Computed values

- MgNiO3 [R-3], electrons: r²SCAN+U+SOC (remark: The electrons are so heavy that they may hop rather than move in bands, which the calculation assumes) thermopower at 300 K for a doping level of 1e+18 cm⁻³ -824 μV/K, thermopower at 300 K for a doping level of 1e+19 cm⁻³ -626 μV/K, thermopower at 300 K for a doping level of 1e+20 cm⁻³ -427 μV/K, thermopower at 300 K for a doping level of 1e+21 cm⁻³ -230 μV/K
- ordered CaSe0.2S0.8 [C2/m, No. 12]: r²SCAN hole Fröhlich parameter αh 1.85, hole-polaron binding energy Eb 78 meV, effective mass of the hole polaron 0.96 m0, effective LO phonon energy ħω_LO 41 meV